formula; space group; case; functional; remark; result
Si(100)-(2×1), with one OH and one H on each dimer, and every OH on the same side of the row; -; In atom (bonded to 3 Cl, and to O of the surface) of intact adsorbed InCl3, coverage 0.85 per nm²; r2SCAN on r2SCAN+rVV10 geometries; the surface is metastable, as it has a lower form; Bader charge of In (ground state) 1.68 e
amorphous gallium zinc oxide with an atomic Ga:Zn ratio of 1:2; -; "Zn atom (bonded to 5 O; to 4 O without the defect; 3.46 Å from the defect) at an O vacancy (charge +2; the missing O was bonded to 1 Ga and 3 Zn; nearest metals Ga at 1.8 Å, Zn at 2.2 Å, Zn at 2.3 Å, Zn at 2.3 Å and Zn at 3.1 Å)"; LAK on r2SCAN geometries; "such values missed their lab check; a learned potential made the glass"; quadrupole coupling C_Q of ⁶⁷Zn 15.5 MHz
ZrSiO4; I41/amd; Pd on Zr's site; hybrid DFT (HSE06); -; "zero phonon line (electron capture at charge -1) 3.62 eV; relaxation energy (electron capture at charge -1) 1.29 eV; mean phonon energy (electron capture at charge -1) 84 meV; lower bound on the Huang Rhys factor (electron capture at charge -1) 15.3; classical barrier to nonradiative capture (electron capture at charge -1) 1.06 eV; emission peak if radiative (electron capture at charge -1) 2.33 eV"
bare Mo(110); -; "band of the rock of CH3 bonded to Ga (the lower in wavenumber of 2 such; one mode per cell) at the reacting site after the step GaMe3 → GaMe2* + Me*, 1.1 nm² cell"; rev-vdW-DF2; "such values missed their lab check in r2SCAN+rVV10; the product may have lower forms"; harmonic wavenumber 674 cm-1
reaction N2O* → NO* + N* on Rh(111) precovered with 1.3 hfac per nm²; -; 1.57 nm² cell, hfac: hexafluoroacetylacetonate; r2SCAN+rVV10//rev-vdW-DF2; "not checked against measurements; the slab's lower magnetic state isn't used"; reaction energy (each species adsorbed separately) -2.06 eV
S3 Se1 Zn4; #215; Ta_i center, an ordered alloy; r2SCAN with HSE06 band edges; "a lower state may be missing; spin-orbit coupling matters here, and is left out; less sure for a partly filled d or f shell; the host's gap may be too narrow"; "transition level above valence band (+2/+1) 2.06 eV; transition level below conduction band (+2/+1) 0.97 eV; transition level above valence band (+1/-1) 2.48 eV; transition level below conduction band (+1/-1) 0.56 eV"
aqueous oxidation of the Si-As bond of SiH2(OH)-AsH2 (a cluster model of arsenic-doped silicon) by peracetic acid with HF; -; 3 further explicit waters, etchant at 1 mol/L, its parts already together, multistep oxidation; PBE0-D3(BJ)/SMD//B3LYP-D4; this method missed its lab check; "Gibbs energy barrier at 25 °C (largest rise from the reactants or any minimum reached first) 71.3 kJ/mol; log10 of the Eyring rate per bond in s⁻¹ (25 °C, 1 mol/L of preassociated etchant) 0.3"
Mo3Al; Pm-3n; Sn on Mo's site; DFT (r2SCAN); not checked against measurements; solution energy (against bulk Sn and bulk Mo) 2.18 eV
diffusion of the pair of substitutional P and a vacancy on Al sites along the Σ5 (310)[001] symmetric tilt grain boundary in CsCl-type RhAl; -; -; RPBE; "not checked against measurements; a path might leave an antisite behind"; "migration barrier (along [1-30]) 3.28 eV; migration barrier in the easiest direction minus the bulk's -0.70 eV; migration barrier in the easiest direction minus the bulk's, plus the segregation energy -2.05 eV"
initially bare ZrN(100), after adsorbing 2.4 I per nm²; -; reaction 1/2 I2(g) → I(surface), 0.84 nm² cell; rev-vdW-DF2//r2SCAN+rVV10; not checked against measurements; "mean reaction energy (from zero up to this coverage) -2.35 eV; mean reaction energy (from 1.2 per nm² up to this coverage) -2.26 eV"
few-layer WSe2 (N = 6) with AbA BcB CaC BcB AbA BcB stacking; -; sites lettered from the bottom, anions in capitals; r2SCAN+rVV10; not checked against measurements; "valence band maximum relative to the vacuum above (at Γ) -5.040 eV; share of the valence band maximum on layer 1 from the bottom 3 %; share of the valence band maximum on layer 2 from the bottom 21 %; share of the valence band maximum on layer 3 from the bottom 40 %; share of the valence band maximum on layer 4 from the bottom 26 %; share of the valence band maximum on layer 5 from the bottom 8 %"
amorphous SiO2 slab bearing 4.1 OH per square nanometer of surface; -; "band of the Si-O stretch of O bonded to Hf and Si (mixed with the C-C stretch of CH3 bonded to C; the higher in wavenumber of 2 such; 2 modes per cell) at the reacting site after the step O-H* + (O)2Hf(NEtMe)2* → (O)3Hf(NEtMe)* + HNEtMe (earlier: Hf(NEtMe)4 binds at O-H and loses NEtMe as HNEtMe, then the grafted group loses NEtMe as HNEtMe to another O-H), 1.5 nm² cell"; DFT (PBEsol); "such values missed their lab check in r2SCAN+rVV10; one small patch, and a learned potential made the glass; the product may have lower forms"; harmonic wavenumber (intensity-weighted mean) 1053 cm-1
reactant complex of the gas-phase abstraction Rh(Me-amd)(CO)2 + Br → Rh(CH3NC(CH2)NCH3)(CO)2 + HBr; -; "doublet; Me-amd: N,N'-dimethylacetamidinate"; PW6B95-D3(BJ)//ωB97X-D3(BJ); not checked against measurements; enthalpy at 298 K relative to the separated reactants -140.3 kJ/mol
homogeneous gas reaction in which SiHCl2CH2CH3 and Zn(C2H5)2 swap ligands to yield SiCl2(CH2CH3)2 and ZnH(C2H5); -; -; ωB97X-D3(BJ); -; "reaction entropy at 298 K and 1 bar -22.2 J/(mol K); zero-point contribution to the reaction enthalpy -2.0 kJ/mol"
Ru1 Si1; #221; Zn impurity, rich limits set by the pure elements or spontaneous vacancies, ignoring other compounds; optB86b-vdW on r2SCAN geometries; "the same calculation in r2SCAN missed its lab check; this route is in doubt"; "equilibrium activation energy of diffusion by Ru vacancies, from its most stable site (Ru-rich) 7.59 eV; equilibrium activation energy of diffusion by Ru vacancies, from its most stable site (Si-rich) 5.78 eV"
MgSiO3 (amorphous); -; one He atom, at one cell's lowest site, centred 2.76 Å from the nearest atom of the undisturbed glass, closest contact He to O 2.77 Å, at rest; r2SCAN+rVV10; a learned potential made the glass; "Bader charge of He -0.02 e; largest displacement of an atom of the glass 0.01 Å; strain energy of the glass 0.00 eV"